DFT results

According to r2SCAN+rVV10, a free-standing Hf₀.₅Zr₀.₅O₂ slab (parent phase: monoclinic P21/c, orientation: (1̄11), cation layers: 5) (alternating Hf and Zr planes, 4 O per surface per 44 Å² cell replaced by 2 F each) (remark: not checked against measurements) has an average metal–oxygen bond distance for O bonded to 3 cations on the side with the higher vacuum level of 2.07 Å, a mean Bader charge on O atoms coordinated to 3 cations on the higher-vacuum-level face of -1.28 e, an average metal–oxygen bond distance for O bonded to 4 cations on the side with the higher vacuum level of 2.22 Å and a mean Bader charge on O atoms coordinated to 4 cations on the higher-vacuum-level face of -1.34 e.

According to r2SCAN+rVV10, a polar o-phase (Pca21) ZrO₂ (011) film with 4 layers of metal ions and vacuum on both sides (P along [001], double-sided H₂O adsorption (3 per face) with 1 H⁺ removed at P+ and re-adsorbed at P−, all per 38 Å² cell) (remark: not checked against measurements) has a mean bond distance from O to its 3 nearest-neighbor cations at the surface the polarization points toward of 2.10 Å, an avg. Bader charge of O (CN = 3, +P surface) of -1.30 e, an average length of the bond from OH to its 1 coordinating metal ion at the positive polar termination of 2.09 Å, an avg. Bader partial charge of OH (bound to 1 cation, positive polar surface) of -0.69 e, a mean distance from OH to its 2 neighboring cations at the surface with positive polarization charge of 2.21 Å and an average net Bader charge of 2-fold cation-coordinated OH at the positive polar surface of -0.71 e.